When Rh7Ga [Fm-3m] (+1.6% uniaxial strain along [001]) is calculated with DFT (PBEsol), the electronic density of states near the Fermi level (within about 0.2 eV) is 1.042 states/eV per atom, the total energy per atom referenced to zero strain is 2.925 meV/atom and the σ_uniaxial (tensile > 0) is 4.246 GPa. When tetragonal Ca-Y-Cu compound Ca2YCu3 [P4/mmm, tetragonal] (with the lattice vectors of Ca2YZn3) is calculated with r2SCAN meta-GGA, the electronic density of states near the Fermi level (within about 0.2 eV) is 0.713 states/eV per atom, the orientationally averaged unscreened plasma frequency is 4.773 eV, the unscreened plasma energy in the basal plane is 5.155 eV, the ρ × λ (directional average) is 11.91 10⁻¹⁶ Ω m², the ρ_0λ within the basal plane is 10.82 10⁻¹⁶ Ω m² and the c-axis resistivity–mean free path product is 14.90 10⁻¹⁶ Ω m². We ran DFT (PBEsol) on cubic Rh-Sn compound RhSn2 [Fm-3m, cubic] and found that its electronic density of states near the Fermi level (within about 0.2 eV) is 0.387 states/eV per atom, its Fermi velocity averaged over the Fermi surface is 8.416 10⁵ m/s, its shear modulus (VRH average) is 34.19 GPa, its E_Hill is 93.30 GPa, its C11 is 164.8 GPa and its C12 is 89.52 GPa. We ran AM05+SOC on Mg4LaCd [P4/mmm] and found that its electronic density of states near the Fermi level (within about 0.2 eV) is 0.529 states/eV per atom. When HfFe4Pd [F-43m] is calculated with r2SCAN meta-GGA, the mean atomic volume is 13.7 A^3/atom. When trigonal TaTi2SiC4 [P3m1, trigonal] (4.5 GPa) is calculated with DFT-LDA, the electronic density of states near the Fermi level (within about 0.2 eV) is 0.472 states/eV per atom. When tetragonal Ba-Hg compound Ba2Hg [I4/mmm, tetragonal] is calculated with DFT (PBEsol), the formation enthalpy is -0.42 eV/atom. We ran r2SCAN meta-GGA on In2AlP2Sb [P3m1] and found that its electronic density of states near the Fermi level (within about 0.2 eV) is 0.025 states/eV per atom.